DFT results

| Compound | Symmetry | System | Theory | Remark | Result |
|---|---|---|---|---|---|
| rhombohedral BaCu2Si | R-3m | - | GGA-PBEsol | - | N(E) within ~0.2 eV of EF 0.466 states/eV per atom; ⟨vF⟩ 5.376 10⁵ m/s; Hill shear modulus 30.25 GPa; Young's modulus (Voigt–Reuss–Hill average) 78.49 GPa; elastic tensor component C11 151.2 GPa; elastic tensor component C12 48.34 GPa |
| orthorhombic AuCu2Zn | Pmmm | - | HSE06 hybrid DFT | doubtful: it includes the strain energy of another functional's geometry | ΔEf -0.11 eV per atom |
| tetragonal Ni2B | I4/mcm | -2% biaxial strain in the (001) plane | PBEsol+DMFT | - | largest screened d-shell local moment in the paramagnetic phase 0.054 μ_B; largest instantaneous d-shell moment m_inst 1.035 μ_B; quasiparticle mass renormalization 1.328 |
| trigonal RuNi2Al3 | P-3m1 | - | GGA-PBEsol | - | ΔEf -0.66 eV per atom |
| monoclinic Fe2CoMn3 | P2/m | - | HSE06 hybrid DFT | not the ground state; doubtful | N(E) within ~0.2 eV of EF 0.754 states/eV per atom |
| cubic SrCu5 | F-43m | - | PET-OMAD-S (machine-learned potential) | without LO-TO splitting | highest Γ-point phonon frequency 261 cm⁻¹ |
| rhombohedral In7P5As2 | R3m | - | GGA-PBEsol | - | ΔEf -0.20 eV per atom |
| rhombohedral V2IrC | R-3m | - | HSE06 hybrid DFT | - | N(E) within ~0.2 eV of EF 0.545 states/eV per atom; ⟨vF⟩ 4.134 10⁵ m/s |
| monoclinic Sn2S3Te | C2/m | - | r²SCAN+D3(BJ) | - | ΔEf -0.44 eV per atom |
| orthorhombic Sc2Fe2Al | Immm | - | GGA-PBEsol | - | N(E) within ~0.2 eV of EF 0.904 states/eV per atom; spin polarization P close to the Fermi level -22.90 %; Hill shear modulus 45.14 GPa; Young's modulus (Voigt–Reuss–Hill average) 120.0 GPa; largest local magnetic moment (spin contribution) 0.593 μ_B; polycrystalline Poisson's ratio ν (Hill average) 0.329 |
| SiGe2S6 | Fdd2 | - | GGA-PBEsol | - | computed bandgap 2.20 eV |
| rhombohedral FeAuF6 | R-3 | on the lattice of RuAuF6 | r²SCAN+rVV10 | - | largest local magnetic moment (spin contribution) 3.993 μ_B |
| tetragonal MgZnO2 | I41/amd | -2.4% uniaxial strain along [001] | rigid-ion Morse (force field) | - | mean atomic volume 9.2 Å³/atom |
| Mg4IrPdIn2 | P-6m2 | on the lattice of Mg4IrNiIn2 | optB88-vdW | - | N(E) within ~0.2 eV of EF 0.494 states/eV per atom |
| kesterite Cu2ZnGeS4 | - | +3% biaxial strain in the (110) plane | GGA-PBEsol | - | lowest q = 0 optical phonon frequency ν_opt (minus sign if imaginary) 79.15 cm⁻¹ |
| rhombohedral TlBiSe2 | R3m | - | r2SCAN meta-GGA | without LO-TO splitting | highest Γ-point phonon frequency 152 cm⁻¹ |